{"formula": "amorphous MoO3 with 4.1 OH per nm² (a model of molybdenum's native oxide)", "case": "HfCl4 adsorbed on a full inhibitor layer of 3-hexyne (bound by hexyne + H* → C6H11*; 2.7 per nm²), less one molecule per cell,, 1.46 nm² cell", "xc": "r²SCAN+rVV10", "remark": "one patch of a glass that a learned potential made", "shortest Hf–O distance between the molecule and the surface (Hf in the molecule, O in the surface) [angstrom]": 2.16, "h(Hf) of the precursor above the uppermost heavy atom of the unperturbed layer [angstrom]": 0.0, "Q_Bader(adsorbate) [e]": -0.06}
{"formula": "a-SiO₂ (4.1 OH/nm²)", "case": "HfI4 adsorbed, 1.45 nm² cell", "xc": "r²SCAN+rVV10", "remark": "one patch of a glass that a learned potential made; the reference surface relaxed to a lower form; the slab has a lower form", "shortest Hf–O distance between the molecule and the surface (Hf in the molecule, O in the surface) [angstrom]": 2.27, "percentage elongation of the most stretched Hf-I bond of the adsorbate [%]": 6, "Q_Bader(adsorbate) [e]": -0.02}